Calculated properties

* Bi2 Ca2 P1 Sc2 (No. 139): r2SCAN+rVV10 plasma frequency 2.32 eV, rms Fermi velocity 3.07 ×10⁵ m/s, resistivity times mean free path 30.6 ×10⁻¹⁶ Ω m², lowest plasma frequency 0.92 eV, highest plasma frequency 2.76 eV, resistivity times mean free path along best axis 21.7 ×10⁻¹⁶ Ω m²